Simulation summary

## SiO2(101) (α-cristobalite, single SiOH: 4.9 nm⁻²), Sc atom (bonded to 11 C, and to O of the surface) of intact adsorbed ScCp3, surface coverage 0.61 nm⁻²
HSE06 ΔSCF on r²SCAN+rVV10 geometries results
remark: not checked against measurements; partly dissociated, with a bond stretched by over 18%; less sure for a transition metal in a compound
core-level Sc 2p3/2 binding-energy shift (relative to Sc bonded to 15 C in gaseous ScCp3): -0.65 eV